1. Sc2Ti2Ni7Pd5 [I-42m]: vdW-DF3-opt1 (remark: doubtful: it includes the strain energy of another functional's geometry) E_mix (ref. ScTiPd6 and ScTiNi6, both P4/mmm) 45.61 meV/atom